We ran HSE06 on r2SCAN geometries on a Ga atom (bonded to 4 O; 2.42 Å from the defect) at interstitial H (charge +1; as a hydroxyl; nearest metals Ga at 2.4 Å, Ga at 2.5 Å, Zn at 2.9 Å, Zn at 3.1 Å and Ga at 3.2 Å) in amorphous InGaZnO4 with a low mass density of 5.24 g cm⁻³ (remark: such values missed their lab check; a learned potential made the glass) and found that its quadrupole coupling C_Q of ⁷¹Ga is 20.9 MHz.